Computed values

compound	symmetry	theory	result
LiTaIrAl	F-43m, cubic	r2SCAN+D3(BJ)	static dielectric constant 30
HfZr2S6	C2/m, monoclinic	r2SCAN meta-GGA	hole mass (harmonic mean over directions) 0.696 m_e; highest zone-centre vibration of the computed cell 406.8 cm⁻¹; energy of mixing from ZrS2 and HfS2 in the C2/m structure -0.131 meV/atom